[r2SCAN+rVV10] NiAl3 [R-3m], (11-20) surface, 7.2 Å film: WF = 4.35 eV
[PBE+D3(BJ)] monoclinic ordered Hf0.5Zr0.5SSe [P2/m], two-dimensional (2D) nanosheet, 1 layer: nearest-neighbor distance averaged over all atoms = 2.586 angstrom, thickness between the outermost atoms = 3.252 angstrom, lattice constant a = 3.689 angstrom, b = 6.370 angstrom
[r²SCAN] HfZrSi2, (100) film, about 11 Å thick (on the ordered crystal's own axes), with Sc for the outermost Zr: calculated band-gap energy = 0.00 eV
[GGA-PBE] SrPb [Cmcm], (010) surface, 18.6 Å film: WF = 2.37 eV
[PBE+D3(BJ)] t-BaSnF4, substitutional Ga on the Sn site (GaSn), 1 in 4: lattice constant a = 4.343 angstrom, unit cell dimension c = 10.95 angstrom, average nearest-neighbor distance at the 5-coordinate dopant site = 2.057 angstrom, volume change per atom = -2.280 %
[GGA-PBEsol] orthorhombic HfPtSi (hafnium platinum silicide) [Pnma], substitutional Au on the Pt site (AuPt), 12.5% Au: calculated ε(lowest unoccupied) − ε(highest occupied) = 0.000 eV
[PBE0@PBE] tetragonal LiAlO2 (lithium aluminum oxide) [P4_12_12]: calculated band-gap energy = 7.21 eV
[GGA-PBEsol] monoclinic ordered Ba0.25Sr0.75SiN2 [Cm]: electron effective mass = 0.42 m₀
[GGA-PBEsol] monoclinic ordered Sc0.5Ga0.125Al0.375N [Pm], neutral missing Al atom (VAl) (site 1 of 3), 32-atom cell: maximum spin magnetic moment on a single atom = 0.145 Bohr magnetons
[GGA-PBE] NaCo5O3F5 [Cm], neutral H interstitial, 28-atom cell, from the pure elements (remark: not the ground state): formation energy = -0.10 eV
[DFT-LDA] MnP-type NiGe(010) surface, 7.0 Å film: electronic density of states near the Fermi level (within about 0.4 eV) = 0.501 states/eV per atom
[r²SCAN] orthorhombic IrPtGe2 (iridium platinum germanide) [Pmn2_1], (100) surface plane, 7.4 Å film: nearest-neighbor distance averaged over all atoms = 2.435 angstrom, separation of the film's two opposite outermost atomic planes = 5.735 angstrom, shortest nearest-neighbor distance = 2.408 angstrom
[r²SCAN] orthorhombic intermetallic Fe2CoPt [Cmcm]: electronic density of states near the Fermi level (within about 0.2 eV) = 0.618 states/eV per atom, spin polarization P close to the Fermi level = -59.40 %, maximum spin magnetic moment on a single atom = 3.013 Bohr magnetons
[DFT-LDA] rhombohedral ordered Hf0.5Zr0.5C(11-20) surface [R-3m], 6.6 Å film (remark: doubtful: it includes the strain energy of another functional's geometry): surface energy σ = 3.77 J/m^2
[rev-vdW-DF2] trigonal ordered GaSe0.25S0.75 [P3m1], neutral missing S atom (VS) (site 2 of 3), under -0.8% of biaxial strain in the (0001) plane, 32-atom cell: average outward relaxation of the first-neighbor shell around the defect = -0.162 angstrom, maximum change in position of a host atom = 0.164 angstrom
[HSE06@PBE] monoclinic Li3Al2GaO6 (lithium aluminum gallium oxide) [C2/m]: calculated direct band gap = 7.250 eV
[GGA-PBEsol] monoclinic ordered Sc0.8In0.2N [C2/m]: enthalpy of formation = -1.60 eV/atom
[MACE-MPA-0 (machine-learned potential)] orthorhombic intermetallic IrPt [Pmmn]: mean atomic volume = 14.9 A^3/atom
[PET-OMAD-S (machine-learned potential)] monoclinic ordered Zr0.5Ti0.5GeSi [C2]: mean atomic volume = 15.9 A^3/atom
[optB88-vdW] trigonal LiSbTe2(10-10) surface [P-3m1], 14.8 Å film: surface energy σ = 0.39 J/m^2
[MACE-MPA-0 (machine-learned potential)] orthorhombic HfNiSi2 (hafnium nickel silicide) [Pmn2_1] (remark: without LO-TO splitting): maximum zone-center phonon frequency (no LO-TO splitting) = 363 cm^-1
[PBE+D3(BJ)] trigonal ordered GaTe0.75Se0.25 [P-3m1]: calculated largest spacing between adjacent energy levels near the Fermi level = 0.256 eV, calculated ε(lowest unoccupied) − ε(highest occupied) = 0.256 eV
[HSE] monoclinic ordered Sc0.8Al0.2N [C2/m]: calculated band-gap energy = 1.27 eV
[GGA-PBE] tetragonal ordered In0.5Ga0.5N(110) surface [I-42d], 5.1 Å film: surface energy σ = 1.47 J/m^2